## YBiO2Cl2 in P2_1/m
r²SCAN+D4 results
static k value: 17

## LiMg2In2 in R-3m
r²SCAN+rVV10 results
formation energy: -0.1 eV per atom

## Sr2Pd2GeP in P-6m2, compare: mixture
LDA against the same mixture results
LDA energy relative to the mixture of competing phases: 48 meV atom⁻¹

## Ca2ThSn2As4 in P-3m1
r²SCAN+rVV10 results
computed bandgap: 0.0 eV

## RbTi2O2F5 in Pmm2
r²SCAN results
formation energy: -3.4 eV per atom

## Nb5Ge2B in I4/mcm
r²SCAN, from the Fermi surface results
average Drude plasma frequency: 3.35 eV

## thorium selenide ThSe in P4/nmm
r²SCAN+rVV10 results
computed bandgap: 0.0 eV
experimental value: ThSe (Fm-3m): band gap 0 eV (a metal, no gap)

## HfCrB4 in Cmmm
r²SCAN results
formation energy: -0.7 eV per atom